First-principles data

When an O atom (neighbours In at 2.06 Å (which has 5 O), In at 2.09 Å (4 O), In at 2.14 Å (6 O); 3.53 Å from the defect) at an O vacancy (charge +2; the missing O was bonded to 3 In; nearest metals In at 2.5 Å, In at 2.6 Å, In at 2.9 Å, Ga at 3.1 Å and In at 3.2 Å) in amorphous indium gallium oxide with an atomic In:Ga ratio of 3:1 (spectral broadening 1 eV, measured ZnO peak used as the energy calibration standard) is calculated with r²SCAN with a full core hole (remark: not checked against measurements; a learned potential made the glass; includes a lasting rearrangement of the glass), the O K-edge σ_abs at peak 1 of 5 is 0.98 Mb, the O K-edge XAS peak cross-section (peak 2 of 5) is 0.66 Mb, the σ_abs at the 3rd of 5 O K-edge peaks is 0.50 Mb, the O K-edge XAS peak cross-section (peak 4 of 5) is 0.40 Mb and the O K-edge XAS peak cross-section (peak 5 of 5) is 0.44 Mb.

When an O atom (neighbours Zn at 1.94 Å (which has 4 O), Zn at 1.95 Å (5 O), In at 2.08 Å (6 O), In at 2.45 Å (6 O)) in non-crystalline In–Ga–Zn oxide with [In]:[Ga]:[Zn] = 3:1:1 (quenched structure 6, no defects, broadening of 1 eV, energy axis shifted so the ZnO peak matches experiment) is calculated with r²SCAN with half a core hole (remark: not checked against measurements; a learned potential made the glass), the O K-edge σ_abs at peak 1 of 4 is 0.86 Mb, the O K-edge XAS peak cross-section (peak 2 of 4) is 0.83 Mb, the σ_abs at the 3rd of 4 O K-edge peaks is 0.84 Mb and the O K-edge XAS peak cross-section (peak 4 of 4) is 0.81 Mb.

We ran r²SCAN with a full core hole on an O atom (neighbours Zn at 1.95 Å (which has 4 O), Zn at 2.01 Å (5 O), Zn at 2.04 Å (4 O), Zn at 2.07 Å (4 O)) in non-crystalline In–Ga–Zn oxide with [In]:[Ga]:[Zn] = 5:1:6 (quenched structure 5, no defects, broadening of 1 eV, energy axis shifted so the ZnO peak matches experiment) (remark: not checked against measurements; a learned potential made the glass) and found that its O K-edge σ_abs at peak 1 of 2 is 1.19 Mb and its O K-edge XAS peak cross-section (peak 2 of 2) is 0.31 Mb.

We ran r²SCAN with half a core hole on an O atom (neighbours Ga at 1.77 Å (which has 3 O), Ga at 1.83 Å (4 O), Zn at 2.08 Å (5 O); 3.12 Å from the defect) at an O vacancy (charge +2; the missing O was bonded to 1 In, 1 Ga and 1 Zn; nearest metals In at 2.1 Å, Ga at 2.4 Å, Zn at 2.7 Å, Ga at 3.6 Å and Ga at 3.7 Å) in amorphous InGaZnO4 (cooled at 3 K/ps) (1 eV broadening, energy scale calibrated to ZnO's measured peak) (remark: not checked against measurements; a learned potential made the glass; includes a lasting rearrangement of the glass) and found that its O K-edge σ_abs at peak 1 of 3 is 1.11 Mb, its O K-edge XAS peak cross-section (peak 2 of 3) is 0.57 Mb and its σ_abs at the 3rd of 3 O K-edge peaks is 0.50 Mb.

When an O atom (neighbours Ga at 1.84 Å (which has 4 O), Ga at 1.86 Å (4 O), In at 2.27 Å (5 O)) in amorphous In-Ga-Zn oxide (In:Ga:Zn = 2:2:1) (defect-free, quenched sample 6, 1 eV broadening, energy scale calibrated to ZnO's measured peak) is calculated with r²SCAN with a full core hole (remark: not checked against measurements; a learned potential made the glass), the O K-edge σ_abs at peak 1 of 4 is 1.06 Mb, the O K-edge XAS peak cross-section (peak 2 of 4) is 0.86 Mb, the σ_abs at the 3rd of 4 O K-edge peaks is 0.57 Mb and the O K-edge XAS peak cross-section (peak 4 of 4) is 0.41 Mb.

We ran r²SCAN with a full core hole on an O atom (neighbours Ga at 1.90 Å (which has 4 O), Ga at 2.02 Å (5 O), Zn at 2.06 Å (4 O), Zn at 2.12 Å (4 O); 3.36 Å from the defect) at an O vacancy (charge +2; the missing O was bonded to 1 Ga and 2 Zn; nearest metals Zn at 1.8 Å, Zn at 1.8 Å, Ga at 2.9 Å, Zn at 3.1 Å and Zn at 3.5 Å) in amorphous Ga-Zn oxide (Ga:Zn = 1:5) (1 eV broadening, energy scale calibrated to ZnO's measured peak) (remark: not checked against measurements; a learned potential made the glass) and found that its O K-edge σ_abs at peak 1 of 3 is 1.10 Mb, its O K-edge XAS peak cross-section (peak 2 of 3) is 0.83 Mb and its σ_abs at the 3rd of 3 O K-edge peaks is 0.82 Mb.

We ran LAK with a full core hole on r²SCAN geometries on an O atom (of a hydroxyl; neighbours Zn at 1.97 Å (which has 4 O), Zn at 2.01 Å (4 O), Zn at 2.02 Å (4 O); H at 1.032 Å; 1.03 Å from the defect) at interstitial H (charge +1; as a hydroxyl; nearest metals Zn at 2.3 Å, Zn at 2.3 Å, Zn at 2.6 Å, Zn at 2.6 Å and Zn at 2.7 Å) in amorphous indium zinc oxide with an atomic In:Zn ratio of 1:5 (spectral broadening 1 eV, measured ZnO peak used as the energy calibration standard) (remark: not checked against measurements; a learned potential made the glass) and found that its O K-edge σ_abs at peak 1 of 3 is 0.97 Mb, its O K-edge XAS peak cross-section (peak 2 of 3) is 0.97 Mb and its σ_abs at the 3rd of 3 O K-edge peaks is 1.28 Mb.

We ran r²SCAN with half a core hole on an O atom (neighbours Ga at 1.91 Å (which has 3 O), Zn at 2.11 Å (4 O), In at 2.12 Å (5 O), In at 2.31 Å (6 O); 2.36 Å from the defect) at an O vacancy (charge 0; the missing O was bonded to 1 In, 1 Ga and 1 Zn; nearest metals Ga at 1.4 Å, In at 1.8 Å, Zn at 2.4 Å, Zn at 3.2 Å and Zn at 3.3 Å) in non-crystalline In–Ga–Zn oxide with [In]:[Ga]:[Zn] = 1:1:2 (spectral broadening 1 eV, measured ZnO peak used as the energy calibration standard) (remark: not checked against measurements; a learned potential made the glass) and found that its O K-edge σ_abs at peak 1 of 4 is 0.77 Mb, its O K-edge XAS peak cross-section (peak 2 of 4) is 1.09 Mb, its σ_abs at the 3rd of 4 O K-edge peaks is 1.05 Mb and its O K-edge XAS peak cross-section (peak 4 of 4) is 0.44 Mb.

We ran LAK with a full core hole on r²SCAN geometries on an O atom (neighbours Ga at 1.82 Å (which has 4 O), In at 2.13 Å (5 O), In at 2.15 Å (6 O)) in amorphous indium gallium oxide with an atomic In:Ga ratio of 1:2 (quenched structure 2, no defects, broadening of 1 eV, energy axis shifted so the ZnO peak matches experiment) (remark: not checked against measurements; a learned potential made the glass) and found that its O K-edge σ_abs at peak 1 of 2 is 1.25 Mb and its O K-edge XAS peak cross-section (peak 2 of 2) is 0.83 Mb.

When an O atom (neighbours In at 2.17 Å (which has 6 O), In at 2.18 Å (6 O), In at 2.29 Å (6 O), In at 2.37 Å (6 O)) in amorphous In2O3 (a-In2O3) (quenched structure 5, no defects, broadening of 1 eV, energy axis shifted so the ZnO peak matches experiment) is calculated with r²SCAN with a full core hole (remark: not checked against measurements; a learned potential made the glass), the O K-edge σ_abs at peak 1 of 2 is 1.02 Mb and the O K-edge XAS peak cross-section (peak 2 of 2) is 0.93 Mb.

We ran r²SCAN with a full core hole on an O atom (neighbours In at 2.03 Å (which has 5 O), In at 2.10 Å (6 O), In at 2.12 Å (6 O)) in non-crystalline In–Ga–Zn oxide with [In]:[Ga]:[Zn] = 2:1:1 (quenched structure 6, no defects, broadening of 1 eV, energy axis shifted so the ZnO peak matches experiment) (remark: not checked against measurements; a learned potential made the glass) and found that its O K-edge σ_abs at peak 1 of 3 is 1.07 Mb, its O K-edge XAS peak cross-section (peak 2 of 3) is 0.83 Mb and its σ_abs at the 3rd of 3 O K-edge peaks is 0.42 Mb.

When an O atom (neighbours Zn at 1.96 Å (which has 4 O), In at 2.11 Å (5 O), In at 2.19 Å (6 O), In at 2.22 Å (6 O)) in amorphous In-Zn oxide (In:Zn = 5:1) (defect-free, quenched sample 3, 1 eV broadening, energy scale calibrated to ZnO's measured peak) is calculated with LAK with a full core hole on r²SCAN geometries (remark: not checked against measurements; a learned potential made the glass), the O K-edge σ_abs at peak 1 of 2 is 1.11 Mb and the O K-edge XAS peak cross-section (peak 2 of 2) is 0.68 Mb.

We ran r²SCAN with a full core hole on an O atom (neighbours Ga at 1.87 Å (which has 4 O), Ga at 1.91 Å (4 O), Ga at 1.93 Å (4 O); 1.81 Å from the defect) at an O vacancy (charge +2; the missing O was bonded to 2 Ga and 2 Zn; nearest metals Ga at 2.2 Å, Ga at 2.4 Å, Zn at 2.5 Å, Zn at 2.7 Å and Ga at 3.0 Å) in amorphous gallium zinc oxide with an atomic Ga:Zn ratio of 5:1 (spectral broadening 1 eV, measured ZnO peak used as the energy calibration standard) (remark: not checked against measurements; a learned potential made the glass; includes a lasting rearrangement of the glass) and found that its O K-edge σ_abs at peak 1 of 2 is 1.57 Mb and its O K-edge XAS peak cross-section (peak 2 of 2) is 1.02 Mb.

We ran r²SCAN with half a core hole on an O atom (neighbours In at 2.04 Å (which has 6 O), In at 2.05 Å (5 O), In at 2.11 Å (6 O)) in non-crystalline In–Ga–Zn oxide with [In]:[Ga]:[Zn] = 10:1:1 (quenched structure 5, no defects, broadening of 1 eV, energy axis shifted so the ZnO peak matches experiment) (remark: not checked against measurements; a learned potential made the glass) and found that its O K-edge σ_abs at peak 1 of 2 is 1.10 Mb and its O K-edge XAS peak cross-section (peak 2 of 2) is 0.86 Mb.

We ran r²SCAN with a full core hole on an O atom (neighbours In at 2.05 Å (which has 5 O), Zn at 2.16 Å (5 O), In at 2.28 Å (6 O), In at 2.29 Å (6 O)) in non-crystalline In–Ga–Zn oxide with [In]:[Ga]:[Zn] = 2:1:3 (quenched structure 6, no defects, broadening of 1 eV, energy axis shifted so the ZnO peak matches experiment) (remark: not checked against measurements; a learned potential made the glass) and found that its O K-edge σ_abs at peak 1 of 2 is 0.99 Mb and its O K-edge XAS peak cross-section (peak 2 of 2) is 0.82 Mb.

When the mean spectrum of 8 random O atoms in non-crystalline In–Ga–Zn oxide with [In]:[Ga]:[Zn] = 4:2:3 (quenched structure 6, no defects, broadening of 1 eV, energy axis shifted so the ZnO peak matches experiment) is calculated with r²SCAN with a full core hole (remark: not checked against measurements; a learned potential made the glass), the O K-edge σ_abs at peak 1 of 2 is 0.94 Mb and the O K-edge XAS peak cross-section (peak 2 of 2) is 0.70 Mb.

When an O atom (of a hydroxyl; neighbours Zn at 2.11 Å (which has 4 O), In at 2.17 Å (5 O), In at 2.34 Å (6 O); H at 0.980 Å; 0.98 Å from the defect) at interstitial H (charge +1; as a hydroxyl; nearest metals Zn at 2.4 Å, In at 2.5 Å, Zn at 2.7 Å, In at 2.8 Å and Ga at 2.8 Å) in non-crystalline In–Ga–Zn oxide with [In]:[Ga]:[Zn] = 3:1:2 (spectral broadening 1 eV, measured ZnO peak used as the energy calibration standard) is calculated with LAK with a full core hole on r²SCAN geometries (remark: not checked against measurements; a learned potential made the glass), the O K-edge σ_abs at peak 1 of 2 is 1.61 Mb and the O K-edge XAS peak cross-section (peak 2 of 2) is 1.31 Mb.

When an O atom (of a hydroxyl; neighbours Ga at 1.84 Å (which has 4 O), Ga at 1.93 Å (5 O); H at 1.008 Å; 1.01 Å from the defect) at interstitial H (charge +1; as a hydroxyl; nearest metals Ga at 2.3 Å, Ga at 2.5 Å, Ga at 2.5 Å, Ga at 2.7 Å and Zn at 2.8 Å) in amorphous gallium zinc oxide with an atomic Ga:Zn ratio of 2:1 (spectral broadening 1 eV, measured ZnO peak used as the energy calibration standard) is calculated with LAK with a full core hole on r²SCAN geometries (remark: not checked against measurements; a learned potential made the glass; includes a lasting rearrangement of the glass), the O K-edge σ_abs at peak 1 of 2 is 0.81 Mb and the O K-edge XAS peak cross-section (peak 2 of 2) is 1.27 Mb.

When an O atom (of a hydroxyl; neighbours Ga at 1.88 Å (which has 5 O), Zn at 1.96 Å (4 O); H at 1.002 Å; 1.0 Å from the defect) at interstitial H (charge +1; as a hydroxyl; nearest metals Zn at 2.3 Å, Ga at 2.3 Å, Zn at 2.8 Å, Ga at 2.9 Å and Ga at 3.0 Å) in amorphous In-Ga-Zn oxide (In:Ga:Zn = 1:3:2) (1 eV broadening, energy scale calibrated to ZnO's measured peak) is calculated with LAK with a full core hole on r²SCAN geometries (remark: not checked against measurements; a learned potential made the glass; includes a lasting rearrangement of the glass), the cross-section at the top of the only O K-edge NEXAFS peak is 1.75 Mb.

We ran r²SCAN with half a core hole on an O atom (neighbours Zn at 1.90 Å (which has 4 O), Zn at 1.91 Å (4 O), Zn at 1.94 Å (4 O), Zn at 2.36 Å (5 O)) in amorphous indium zinc oxide with an atomic In:Zn ratio of 1:1 (quenched structure 5, no defects, broadening of 1 eV, energy axis shifted so the ZnO peak matches experiment) (remark: not checked against measurements; a learned potential made the glass) and found that its O K-edge σ_abs at peak 1 of 4 is 1.20 Mb, its O K-edge XAS peak cross-section (peak 2 of 4) is 0.86 Mb, its σ_abs at the 3rd of 4 O K-edge peaks is 0.66 Mb and its O K-edge XAS peak cross-section (peak 4 of 4) is 0.57 Mb.

We ran LAK with a full core hole on r²SCAN geometries on an O atom (neighbours Ga at 1.89 Å (which has 4 O), Ga at 1.90 Å (4 O), Zn at 2.07 Å (4 O)) in amorphous Ga-Zn oxide (Ga:Zn = 1:2) (defect-free, quenched sample 7, 1 eV broadening, energy scale calibrated to ZnO's measured peak) (remark: not checked against measurements; a learned potential made the glass) and found that its O K-edge σ_abs at peak 1 of 4 is 1.11 Mb, its O K-edge XAS peak cross-section (peak 2 of 4) is 1.00 Mb, its σ_abs at the 3rd of 4 O K-edge peaks is 0.58 Mb and its O K-edge XAS peak cross-section (peak 4 of 4) is 0.44 Mb.

We ran r²SCAN with half a core hole on an O atom (neighbours Ga at 1.85 Å (which has 4 O), In at 2.21 Å (6 O), In at 2.21 Å (6 O), Ga at 2.22 Å (5 O)) in non-crystalline In–Ga–Zn oxide with [In]:[Ga]:[Zn] = 3:2:1 (quenched structure 4, no defects, broadening of 1 eV, energy axis shifted so the ZnO peak matches experiment) (remark: not checked against measurements; a learned potential made the glass) and found that its O K-edge σ_abs at peak 1 of 3 is 0.88 Mb, its O K-edge XAS peak cross-section (peak 2 of 3) is 1.12 Mb and its σ_abs at the 3rd of 3 O K-edge peaks is 0.63 Mb.

We ran r²SCAN with half a core hole on an O atom (neighbours Ga at 1.86 Å (which has 4 O), Ga at 1.87 Å (4 O), Ga at 1.89 Å (4 O)) in amorphous indium gallium oxide with an atomic In:Ga ratio of 1:5 (quenched structure 5, no defects, broadening of 1 eV, energy axis shifted so the ZnO peak matches experiment) (remark: not checked against measurements; a learned potential made the glass) and found that its O K-edge σ_abs at peak 1 of 4 is 1.09 Mb, its O K-edge XAS peak cross-section (peak 2 of 4) is 1.08 Mb, its σ_abs at the 3rd of 4 O K-edge peaks is 1.02 Mb and its O K-edge XAS peak cross-section (peak 4 of 4) is 0.50 Mb.

When an O atom (neighbours Ga at 1.91 Å (which has 4 O), Ga at 1.98 Å (5 O), In at 2.28 Å (6 O), In at 2.32 Å (6 O)) in amorphous indium gallium oxide with an atomic In:Ga ratio of 2:1 (quenched structure 7, no defects, broadening of 1 eV, energy axis shifted so the ZnO peak matches experiment) is calculated with r²SCAN with half a core hole (remark: not checked against measurements; a learned potential made the glass), the O K-edge σ_abs at peak 1 of 3 is 1.35 Mb, the O K-edge XAS peak cross-section (peak 2 of 3) is 0.98 Mb and the σ_abs at the 3rd of 3 O K-edge peaks is 1.06 Mb.